DFT results

At the MS1 level, Ba4Hg2AsP3 [Cm, #8] (remark: doubtful: it includes the strain energy of another functional's geometry) shows a ΔH_mix relative to Ba2HgAs2 (Cmc21) and Ba2HgP2 (Cmc21) of 0.473 meV per atom.